Calculated properties

Compound; Symmetry; System; Theory; Remark; ω_max(Γ) [cm-1]
AlB2-type ScB2; P6/mmm; +3% uniaxial strain along [0001]; rVV10; without LO-TO splitting; 751
CaZnSi2N4; I-4; -; PET-MAD-S 1.6 (machine-learned potential); without LO-TO splitting; 911